Computed values

Formula  Space group  System  Method  Remark  Result
heavily cadmium-doped InP (F-43m, 1.2×10²¹ dopant atoms/cm³ on 6.25% of the indium sites)  -  periodically arranged neutral impurities, cell dimensions from r2SCAN+rVV10 for the undoped crystal, no spin-orbit interaction  TASK on r2SCAN geometries  not checked against measurements  ε$_v$ − ε$_F$ 0.259 eV; depth of E$_F$ below the CB edge 2.055 eV
the reaction CH3CCHCCH3* → CH3CCHCCH2* + H* on Al-terminated RuAl(100)  -  -  RPBE//rev-vdW-DF2  -  activation energy (E$_a$) relative to the adsorbed reactant state 1.27 eV
perovskite SrTiO3 with 1 Sr vacancy and 1 O vacancy in 8 formula units  -  lowest arrangement found, stress-free  PBEsol  not checked against measurements  energy relative to 0.875 perovskite SrTiO3 + 0.125 rutile TiO2 270.7 meV per formula unit
sapphire (Al$_2$O$_3$)  -  Mg$_{Al}$, charge +1, spin 1, about C1 symmetry, nucleus: O with 4 Al at 1.88 to 2.04 Å, 6.87 Å from the atom with the most spin  HSE06  -  ¹⁷O principal hyperfine coupling constant (smallest in magnitude) 3.80 MHz; intermediate-magnitude principal value of the ¹⁷O hyperfine tensor 3.82 MHz; principal component of A(¹⁷O) with the largest absolute value -42.7 MHz; A$_{iso}$^core(¹⁷O) 13.0 MHz
magnesium- and hafnium-codoped wurtzite AlN, with 25% and 25% of cation sites occupied, respectively  -  zero pressure, one Al$_{24}$Mg$_{12}$Hf$_{12}$N$_{48}$ SQS  PBEsol  the same calculation in r2SCAN+rVV10 missed its lab check  k$_t$^2 39.3 %
clean Si(100)-p(2×2) surface with asymmetric dimers  -  surface Si atom (bonded to 3 Si, and to Br of the adsorbate; 0.3 Å below the adsorbate-free surface's top heavy atom) beside reacted SiBr4 (split into Br3Si (on Si) and Br (on Si)), adsorbed at an areal density of 0.85/nm²  r2SCAN+rVV10  other products may be lower  shortest Si–Si bond length 2.36 Å; maximum bond distance r$_{max}$(Si–Si) 2.42 Å; length of the Si-Br bond to the adsorbed species 2.24 Å
a regular Si-N bond near the interface of nitrided SiO2 on Si(001)  -  1.5 Å into the amorphous SiO2 from interface 1, total charge 0, reaction: Si-N + H2 → Si-H + H-N  HSE06  one path at one site in one model; may include a change elsewhere in the stack; not checked against measurements  reverse barrier 1.91 eV
low-density a-InGaZnO$_4$ (ρ = 5.24 g/cm³)  -  O atom (bonded to 2 In and 1 Ga; 2.70 Å from the defect) at an O vacancy holding two H (charge 0; as two H on metals; the missing O was bonded to 2 Ga and 2 Zn; nearest metals Ga at 1.8 Å, Zn at 2.1 Å, Ga at 2.7 Å, Zn at 2.7 Å and Zn at 3.6 Å)  r²SCAN  not checked against measurements; a learned potential made the glass; includes a lasting rearrangement of the glass; with the core hole its sign may differ  initial-state oxygen 1s core-electron binding energy minus its mean value in the film without defects -0.18 eV; ΔE$_B$(O 1s, initial state) with respect to the same site in the defect-free cell -0.15 eV
cyclo[CCH(O)CH$_2$CH$_2$CCHCH$_2$CH]_ad → CCHCH$_2$CHCCH$_2$CH$_2$CHO_ad on the (0001) surface of Ru  -  -  rev-vdW-DF2  not checked against measurements  reaction energy for separately adsorbed reactants and products -0.59 eV
single Hf-for-Mo substitution 1.5 Å under the terminating Si plane of Mo$_3$Si(110)  -  -  rev-vdW-DF2  -  Hf height above the topmost atoms of the clean surface -1.41 Å; shift of Hf from its lattice site 0.13 Å; nearest Hf–Mo separation 2.49 Å; nearest Hf–Si separation 2.69 Å; Bader charge on Hf 1.05 e; maximum host-atom displacement Δr$_{max}$ 0.10 Å
aqueous cleavage of the Si-Si bond of Si(BH3⁻)(SiH3)(OH)-SiH3 (a cluster model of silicon with boron) by OH⁻  -  1 M etchant, 3 more waters treated explicitly, associative channel  PBE0-D3(BJ)/SMD//B3LYP-D4  this method missed its lab check; continuum solvation is poor at so high a charge  Gibbs free energy barrier at 25 °C (largest rise from the reactants or any preceding minimum) 80.9 kJ/mol; log₁₀(k$_{TST}$/s⁻¹) per bond (25 °C, [etchant] = 1 M) -1.4
reaction ScCpCl* → ScCl* + (Cp)* on Al/Sc-terminated Al3Sc(111)  -  -  optB88-vdW//rev-vdW-DF2  this method puts whole depositions too far uphill  reaction energy for separately adsorbed reactants and products 0.99 eV
gaseous SbOCl2  -  name: dichlorooxoantimony  ωB97M-V//ωB97X-D3(BJ)  -  O 2p AO contribution to the ionized MO (vertical ionization) 92 %; Cl 3p AO contribution to the ionized MO (vertical ionization) 5 %; root-mean-square radius of the orbital emptied on vertical ionisation 1.1 Å
gas-phase reaction ZnMe(nBu) → ZnHMe + C4H8  -  C4H8: 1-butene  ωB97M-V//PBE0-D3(BJ)  not checked against measurements  molar enthalpy of reaction, Δ_rH_m, at 298 K 92.2 kJ/mol; ΔG$_r$ at 298 K and 1 bar 52 kJ/mol; ΔG$_r$ at 500 K and 1 bar 22 kJ/mol; ΔG$_r$ at 700 K and 1 bar -9 kJ/mol
CaHfO$_3$ crystallized in a perovskite lattice  -  (001) film, +1% epitaxial strain, P21/m structure  r2SCAN+rVV10  not checked against measurements  strain energy E$_{strain}$ relative to the zero-stress cell 14.6 meV per formula unit; average in-plane stress (tensile positive) 3.6 GPa
the gas-phase reaction MoH2Cp2 + SiF(OSiH3)3 → MoHCp2F + SiH(OSiH3)3  -  second reactant: a molecular model of a fluoride; surface modeled: silica  transition-state theory with Eckart tunneling on ωB97M-V//ωB97X-D3(BJ)  not checked against measurements  decadic logarithm of the fraction of reactive collisions in the infinite-pressure limit at 100 °C -32.0; decadic logarithm of the fraction of reactive collisions in the infinite-pressure limit at 200 °C -26.7; decadic logarithm of the fraction of reactive collisions in the infinite-pressure limit at 300 °C -23.3; decadic logarithm of the fraction of reactive collisions in the infinite-pressure limit at 400 °C -20.8
a-InGaZnO (In:Ga:Zn = 3:2:1) with one O atom replaced by N  -  O site, original bond lengths Ga–O 1.91 Å, In–O 2.17 and 2.21 Å, Zn–O 2.24 Å, E$_F$ at the CBM, referenced to ½N$_2$ and ½O$_2$  r²SCAN  a learned potential made the glass; not checked against measurements, and a related check on crystals missed; one site in one model  energy required to form the defect in charge state +1 5.62 eV; energy required to form the defect in charge state -1 4.15 eV
loss of Cl⁻ from FeCl(CO)$_2$ on gas-phase electron attachment to leave neutral Fe(CO)$_2$  -  -  B2GP-PLYP-D3(BJ)//ωB97X-D3(BJ)  not checked against measurements; the double hybrid and the other functionals disagree; a ground state's spin is unsure; spin-contaminated  E$_{th}$ (thermochemical, 0 K) -0.07 eV
second intermediate in the aqueous cleavage of the Si-Si bond of Si(SiH3)(OH)2-SiH3 (a cluster model of silicon) by water (helped by F⁻)  -  3 further explicit waters, etchant at 1 mol/L, associative path; at this point: with the bond broken and a new group on the center  ωB97M-V/SMD//B3LYP-D4  -  charge of the central Si in Knizia's intrinsic atomic orbital scheme 1.53 e; q$_{IAO}$(leaving Si) -0.25 e
Mo(110), with half a layer of O in threefold hollows (2×1)  -  Sn atom (bonded to 4 N, and to 2 O of the surface) of intact adsorbed Sn(NMe2)4, coverage 0.89 per nm²  r2SCAN on r2SCAN+rVV10 geometries  -  Bader atomic charge q(Sn) in the electronic ground state 2.21 e; Bader charge on Sn in the core-hole state, including the charge of the hole 2.33 e; extra electrons in the adsorbate's Bader volumes with the core hole relative to the ground state (overestimate of charge transfer) 0.70
O vacancy with two H inside, in amorphous InGaO (cation ratio In:Ga = 2:1)  -  -  HSE06  a learned potential made the glass; not checked against measurements; only 4 of 8 sites gave a value; in r2SCAN it would probably ionise first at some sites  s.d. among sites of the barrier for the easiest single hop taking two metal-bound hydrogen atoms to one metal-bound hydrogen atom and an OH group (defect charge 0) 0.32 eV
polar orthorhombic (Pca21) ZrO$_2$ with Ge on 6.25% of the cation sites  -  (111) film, in-plane biaxial strain +2%, a single quasi-random Zr$_{30}$Ge$_2$O$_{64}$ configuration  r2SCAN+rVV10  the polar phase is strongly distorted  effective coordination number of germanium 5.5; mean Ge bond length 1.915 Å; effective coordination number of zirconium 6.3; mean Zr bond length 2.136 Å; effective coordination number of oxygen 3.1; mean O bond length 2.116 Å
I⁻ formation from gas-phase LuI by electron attachment with loss of atomic Lu  -  -  r2SCAN-D4//ωB97X-D3(BJ)  not checked against measurements; an atom's spin-orbit lowering may be too small  E$_{th}$ (thermochemical, 0 K) 0.84 eV
gaseous (bis(trimethylsilyl)amido)diethylindium (InEt2(hmds))  -  C atom (bonded to 3 H and C; one of 2 alike), isolated molecule  r2SCAN+rVV10  -  C–H bond length 1.09 Å; d_C-C 1.52 Å
surface step Nb(CH$_3$O)$_2$* + H* ⟶ Nb(CH$_3$O)* + CH$_3$OH* on NbSi$_2$(10-12) terminated by Si  -  -  r2SCAN+rVV10//rev-vdW-DF2  this method puts whole depositions too far uphill  reaction energy for separately adsorbed reactants and products 1.05 eV
Ag on the Al site at the Σ3 (112)[1-10] symmetric tilt grain boundary of CsCl-type NiAl  -  4.98 solutes per nm² of boundary  PBEsol + Landauer transport  the same calculation in r2SCAN missed its lab check on pure metals' clean boundaries; the solute changed the boundary's structure; may not be converged  additional specific resistance due to the solute 0.1 fΩ m²; resistance-area product 0.381 fΩ m²; average electron reflection coefficient 28.6 %; Landauer conductance per unit area 0.7500 ×10¹⁵ S/m²
gas-phase ion-pair dissociation e⁻ + RuFCl$_2$ → RuFCl⁺ + Cl⁻ + e⁻  -  -  PBE0-D3(BJ)//ωB97X-D3(BJ)  not checked against measurements  E$_{th}$ (thermochemical, 0 K) 8.95 eV
β-Si$_3$N$_4$  -  N$_{i}$, M$_{tot}$ = 0 μ_B at q = -1, M$_{tot}$ = 1 μ_B at q = -2, metastable state at q = -1  HISS  one charge is never the lowest (negative U); from an extrapolated curve; such values missed their lab check  structural relaxation energy of the q = -2 state from the atomic positions of the q = -1 state 4.64 eV; S (q = -2, from the q = -1 geometry) 73
N in place of O at the 180° domain wall on (100) in polar orthorhombic (Pca21) ZrO2  -  with the tetragonal pattern reversed and the polar layers in register, charge -1, defect at (0.25, 0.75, 0.25) of the non-polar parent's cell, 3-fold O site, one defect per 51 Å² of wall  r2SCAN+rVV10  -  shortest N bond length at the most stable site at the domain wall 2.00 Å; Bader atomic charge of N in the minimum-energy configuration at the domain wall -1.66 e; shortest bond length of N in the energetically favoured domain 2.01 Å; Bader charge on N in the energetically favored domain -1.65 e
surface reaction MoO$_2$(NH$_3$)Br$_2$(ads) → MoO$_2$Br$_2$(ads) + NH$_3$(ads) on Mo/N-terminated β-Mo$_2$N(001)  -  -  RPBE//rev-vdW-DF2  this method puts whole depositions too far uphill; the program warned about an electronic state  reaction energy for separately adsorbed reactants and products -0.05 eV
Lu$_3$Pt$_4$  R-3  crystal structure from r2SCAN  LAK  -  mean Fermi velocity v$_F$ 5.33 ×10⁵ m/s
CrCp2 adsorbed on bare Cu(111)  -  non-dissociative adsorption, θ = 1.14 nm⁻²  r2SCAN+rVV10  this method missed its lab check  energy of adsorption, negative when adsorption is favorable -0.96 eV